DFT results

## As dangling bond with mixed Al/Ga/In back bonds (one of each) near the As-terminated In0.5Ga0.5As(001)/Al2O3 interface, 1.1 Å into the In0.5Ga0.5As from interface 1, the upper As-terminated (001) face of In0.5Ga0.5As against Al2O3, total charge 0, reaction: As-H + H2O → As-OH + H2
r2SCAN results
remark: one path at one site in one model; an end point may not be fully relaxed; may include a change elsewhere in the stack; more than one step, with one saddle converged; not checked against measurements
energy of the transition state relative to the neutral passivated site alone and H2O in the gas: 1.82 eV